r2SCANh run on PbY₂Te₄ (P2/m, No. 10) finished: calculated VBM–CBM gap = 1.92 eV
G0W0 with spin-orbit coupling run on orthorhombic ZnSiN2 (Pna21) finished: calculated VBM–CBM gap = 5.23 eV
r2SCAN+rVV10 run on Tl₃(CO₃)F (P6₃/m, No. 176) finished: calculated VBM–CBM gap = 2.86 eV
PBEsol run on LiTiCoGe (F-43m, No. 216) finished: calculated VBM–CBM gap = 1.31 eV
HSE06 run on Ti₃AlN (Cmcm, No. 63) finished: calculated VBM–CBM gap = 0.00 eV
HSE06 run on SrYCuTe₃ (Cmcm, No. 63) finished: calculated VBM–CBM gap = 1.28 eV
HSE06+D3 run on Cu₂ZnSiTeS₃ (Cm, No. 8) finished: calculated VBM–CBM gap = 1.98 eV
HSE06 run on LHO pyrochlore finished: calculated VBM–CBM gap = 5.95 eV [experimental value: La2Hf2O7 (pyrochlore, Fd-3m): optical gap = 5.55 eV (film, indirect, annealed at 950 C, transmittance Tauc plot)]
HSE06 run on AgAsS (Pnma) finished: calculated VBM–CBM gap = 0.62 eV
HSE06 run on Pb₁₅NbTe₂₄ (P1, No. 1) finished: calculated VBM–CBM gap = 0.64 eV
r2SCAN+U run on V₄O₉ (Pnma, No. 62) finished: calculated VBM–CBM gap = 0.00 eV
r2SCAN+rVV10 run on aragonite-type lanthanum orthoborate finished: calculated VBM–CBM gap = 5.32 eV
HSE06 run on Bi₂SbSe₃ (P-3m1, No. 164) finished: calculated VBM–CBM gap = 0.00 eV
HSE06 run on AgCu₂PSe₄ (I-42m, No. 121) finished: calculated VBM–CBM gap = 1.40 eV
r2SCANh run on Mg₇Zn₄GeO₁₂ (P3m1, No. 156) finished: calculated VBM–CBM gap = 2.41 eV
HSE06 run on Ge2TeS (Pmc21) finished: calculated VBM–CBM gap = 1.10 eV